Computed values

crystal; symmetry; case; method; remark; result
Mg₃HfZr₁₂; P4/mmm, tetragonal; neutral Hf self-interstitial, simulation box of 32 atoms; PBEsol; -; density of states N(E) averaged over approximately E_F ± 0.4 eV 1.126 states/eV per atom
Ba₂ScP₂; C2/c, monoclinic; C substituting for P, on 1 of 12 sublattice sites; MS0; -; density of states N(E) averaged over approximately E_F ± 0.4 eV 0.548 states/eV per atom
Ru7CuAl6; P4/mmm; Ge substituting for Al (site 2 of 3), 16.7% Ge; HSE06; -; density of states N(E) averaged over approximately E_F ± 0.4 eV 0.600 states/eV per atom
CoAuIn₃; P3m1, trigonal; -; PBEsol; -; density of states N(E) averaged over approximately E_F ± 0.4 eV 0.398 states/eV per atom
Zr₅Ga₂C₃; C2/m, monoclinic; Zn substituting for Ga, on 1 of 6 sublattice sites; r2SCAN+D3(BJ)-ATM; -; density of states N(E) averaged over approximately E_F ± 0.4 eV 0.334 states/eV per atom
Ni₂Si; Pmmn, orthorhombic; neutral Ni-on-Si antisite defect, simulation box of 36 atoms; r²SCAN; -; density of states N(E) averaged over approximately E_F ± 0.4 eV 0.624 states/eV per atom
Sr₆NbO₈; I4/mmm, tetragonal; Cl substituting for O (6-fold site), on 1 of 16 sublattice sites; HSE06; -; density of states N(E) averaged over approximately E_F ± 0.4 eV 0.296 states/eV per atom
YGeBi; Cmcm, orthorhombic; neutral Bi vacancy defect, simulation box of 30 atoms; LDA; doubtful; density of states N(E) averaged over approximately E_F ± 0.4 eV 0.374 states/eV per atom
Ba₂Cu₃O₅; Cmmm, orthorhombic; -; PBEsol; -; density of states N(E) averaged over approximately E_F ± 0.4 eV 0.289 states/eV per atom
Sc₁₀Ge₃Te₃; P6̄2m, hexagonal; neutral Sc-on-Te antisite defect, simulation box of 32 atoms; r2SCAN+D3(BJ)-ATM; -; density of states N(E) averaged over approximately E_F ± 0.4 eV 0.824 states/eV per atom
Zr₅TiSn₂; Pm, monoclinic; -; BEEF-vdW; -; "density of states N(E) averaged over approximately E_F ± 0.4 eV 1.013 states/eV per atom; mixing energy relative to Ti₃Sn and Zr₃Sn in the Pmmn structure 15.87 meV/atom"
FeBi2; I4/mcm; Cd substituting for Bi, 1 in 16; PBEsol; -; "density of states N(E) averaged over approximately E_F ± 0.4 eV 0.894 states/eV per atom; degree of spin polarisation around E_F -53.26 %; highest spin moment of any atom 2.465 μB"
Hf5TiSn2Ge; Amm2; -; LDA; -; density of states N(E) averaged over approximately E_F ± 0.4 eV 0.552 states/eV per atom
ZrV₃Mo₂N₆; P3m1, trigonal; -; HSE06; -; "density of states N(E) averaged over approximately E_F ± 0.4 eV 0.364 states/eV per atom; G_VRH 196.0 GPa; E_Hill 495.0 GPa; single-crystal elastic constant C11 526.4 GPa; single-crystal elastic constant C12 234.0 GPa; single-crystal elastic constant C13 216.1 GPa"
Cr₄AgZnTe₅Se₃; Cm, monoclinic; -; r2SCAN+rVV10; -; "density of states N(E) averaged over approximately E_F ± 0.4 eV 0.271 states/eV per atom; degree of spin polarisation around E_F 29.50 %; highest spin moment of any atom 3.169 μB"
Pt8Au; I4/mmm; neutral Au-on-Pt antisite (next to 2 Au and 10 Pt), 27-atom cell; PBEsol; -; density of states N(E) averaged over approximately E_F ± 0.4 eV 1.404 states/eV per atom
FeNi₆Zn; P4/mmm, tetragonal; neutral Ni vacancy defect (next to 2 Fe, 8 Ni and 2 Zn), simulation box of 32 atoms; PBEsol; -; "density of states N(E) averaged over approximately E_F ± 0.4 eV 0.973 states/eV per atom; degree of spin polarisation around E_F -36.79 %; total spin magnetic moment of the cell 21.53 μB; highest spin moment of any atom 2.801 μB"
SrAgAl₆; P4/mmm, tetragonal; neutral Sr vacancy defect, simulation box of 32 atoms; HSE06; -; density of states N(E) averaged over approximately E_F ± 0.4 eV 0.251 states/eV per atom
Sr₂Pd₅P₂; P4/mmm, tetragonal; neutral P vacancy defect, simulation box of 36 atoms; PBEsol; -; density of states N(E) averaged over approximately E_F ± 0.4 eV 0.374 states/eV per atom
TaIrCu3Ni; R3m; -; r²SCAN; -; "density of states N(E) averaged over approximately E_F ± 0.4 eV 0.577 states/eV per atom; mixing energy relative to TaIrCu₄ and TaIrNi₄ in the F4̄3m structure 19.56 meV/atom"
FeCo₂NiSe₆; R3, rhombohedral; -; HSE06; -; density of states N(E) averaged over approximately E_F ± 0.4 eV 0.297 states/eV per atom
FeCu₄Se₂S₂; Fmm2, orthorhombic; -; r²SCAN; -; "density of states N(E) averaged over approximately E_F ± 0.4 eV 0.348 states/eV per atom; degree of spin polarisation around E_F 57.56 %; highest spin moment of any atom 3.298 μB; mixing energy relative to FeCu₄S₄ and FeCu₄Se₄ in the I4̄2m structure 3.852 meV/atom"
Ba₃CaMg₂; P4/mmm, tetragonal; neutral Ca vacancy defect, simulation box of 24 atoms; r²SCAN; -; density of states N(E) averaged over approximately E_F ± 0.4 eV 1.111 states/eV per atom
Ti2CuPtAl4; P4/mmm; -; PBEsol; doubtful: the average over energy may be far from the value at the Fermi level itself, and can even change the other way; density of states N(E) averaged over approximately E_F ± 0.4 eV 0.484 states/eV per atom
CaYLi₂Pb₂; C2/m, monoclinic; -; r²SCAN; -; density of states N(E) averaged over approximately E_F ± 0.4 eV 0.382 states/eV per atom
CsUTiTe5; Pmma; neutral Te vacancy (4-fold site), 32-atom cell; PBEsol; -; "density of states N(E) averaged over approximately E_F ± 0.4 eV 0.981 states/eV per atom; degree of spin polarisation around E_F 63.12 %; total spin magnetic moment of the cell 8.485 μB; highest spin moment of any atom 1.870 μB"
Sc₂Hf₂PdPt₁₁; I4/mmm, tetragonal; -; MS0; -; density of states N(E) averaged over approximately E_F ± 0.4 eV 0.432 states/eV per atom
Pt₁₂GaPbAl₂; I4/mmm, tetragonal; -; mBEEF; -; "density of states N(E) averaged over approximately E_F ± 0.4 eV 0.470 states/eV per atom; mixing energy relative to Pt₆PbAl and Pt₆GaAl in the P4/mmm structure 14.90 meV/atom"
L12 TaCo3; Pm-3m; Hf substituting for Co, 1 in 24; LDA; -; density of states N(E) averaged over approximately E_F ± 0.4 eV 1.073 states/eV per atom
Sr₂Pd₄CuGa₃; P4̄m2, tetragonal; Zn substituting for Pd (site 1 of 3), with 25% zinc; MS-B86bl; -; density of states N(E) averaged over approximately E_F ± 0.4 eV 0.447 states/eV per atom
Sc₃Zn₄SnSi; P6̄, hexagonal; -; MS2; -; density of states N(E) averaged over approximately E_F ± 0.4 eV 0.381 states/eV per atom
InTe; Fm-3m; Ir substituting for In, 1 in 16; PBEsol; -; density of states N(E) averaged over approximately E_F ± 0.4 eV 0.405 states/eV per atom